As at an interstitial site in 4H-carborundum (4H, neutral charge state, 1 unpaired e⁻, [defect] = 1e20 cm⁻³) was studied in PBEsol (partly with r2SCAN force constants) + T-matrix and Boltzmann transport (remark: the same calculation in r2SCAN missed its lab check; leaves out scattering by the defect's spin or reorientation; from a small supercell, whose images affect the defect strongly; rough, as a distortion around the defect is nearly unstable), where its average phonon-defect scattering rate at 2 THz due to force-constant changes only equals 0.80 ns⁻¹, its average phonon-defect scattering rate at 3 THz due to force-constant changes only equals 5.0 ns⁻¹, its average phonon-defect scattering rate at 4 THz due to force-constant changes only equals 48 ns⁻¹, its average phonon-defect scattering rate at 6 THz due to force-constant changes only equals 150 ns⁻¹, its average phonon-defect scattering rate at 8 THz due to force-constant changes only equals 180 ns⁻¹ and its average phonon-defect scattering rate at 12 THz due to force-constant changes only equals 110 ns⁻¹.